Compound  Symmetry  Case  Method  Remark  Result
BaPdTeO6  No. 149  V_{O} center  HSE06  -  ε(+1/+2) − E_v 0.47 eV; E_c − ε(+1/+2) 2.85 eV; ε(0/+1) − E_v 2.01 eV; E_c − ε(0/+1) 1.30 eV; ε(-1/0) − E_v 2.48 eV; E_c − ε(-1/0) 0.84 eV
nickel digermanide (001) surface  No. 64  a half layer of Ge termination above Ge  r2SCAN  -  workfunction 4.7 eV
RhSn4 (0001) surface  No. 152  Sn termination above Rh  r2SCAN  -  workfunction 4.4 eV
PtSi3P2  No. 1  V_{Pt} center, lattice site 1a (0 0 0), growth environment most favourable for its incorporation  r²SCAN with HSE06 band edges  -  E_form (E_F at midgap) 3.27 eV
Cd2GeP4 (101) surface  No. 62  2 Cd termination above P  r2SCAN  -  surface energy 0.6 J m⁻²
L12 TiPd3 (100) surface  -  a half layer of Pd termination above TiPd  r2SCAN  -  Δz of surface Pd (positive away from the slab center) -0.26 Å
anti-Ruddlesden-Popper Sr4P2O  I4/mmm  -  r²SCAN+rVV10  -  formation energy per atom -1.8 eV atom⁻¹
Ge(SeO3)2  No. 14  S_{O} center, crystallographic site 4e at (0.29, 0.71, 0.59), synthesis conditions most favoring the defect  r²SCAN with HSE06 band edges  further charges may be stable  defect formation energy at the valence band maximum (q = +4) -2.43 eV; defect formation energy at the valence band maximum (q = +3) -0.48 eV; defect formation energy at the valence band maximum (q = +2) 0.58 eV; defect formation energy at the valence band maximum (q = +1) 1.75 eV; defect formation energy at the valence band maximum (q = 0) 2.93 eV
Bi2W2O9  No. 60  F_{O} center, defect on 8d at 0.25, 0.01, 0.41, under the growth conditions where it forms most easily  r²SCAN with HSE06 band edges  further charges may be stable  defect formation energy at the valence band maximum (q = +1) -2.48 eV
Mg4SnSe6  No. 9  Al_{Sn} center, under the most favorable growth conditions for the defect  r²SCAN+rVV10 with HSE06 band edges  -  E_form (E_F at midgap) -0.11 eV
Al2Si2O7  No. 15  Al_{i} center, under the most favorable growth conditions for the defect  r²SCAN with HSE06 band edges  further charges may be stable  defect formation energy at the valence band maximum (q = +3) -8.13 eV; defect formation energy at the valence band maximum (q = +1) 2.24 eV
Zr2Pd2Au  Cmcm  (100) surface, ending in half a plane of Au over Zr  r2SCAN  -  Δz of surface Au (positive away from the slab center) -0.15 Å
Li2SrGeS4  No. 121  Al_{Ge} center, under the most favorable growth conditions for the defect  r²SCAN with HSE06 band edges  -  E_form (E_F at midgap) 0.10 eV
Hf0.75V0.25O2  P21/c  random alloy  HSE06  -  calculated energy band gap 2.9 eV
ErFe2Ge2 (001) surface  No. 139  Er termination above Ge and, on the other side, Ge termination above 2 Fe  r2SCAN  -  mean surface energy γ 1.68 J m⁻²; average isotropic surface stress (positive = tensile) 0.1 N/m
CuGaTeS  No. 9  -  r²SCAN with HSE06 band edges  -  p-type doping limit above the VBM -0.22 eV; n-type Fermi-level limit below the conduction band edge 0.66 eV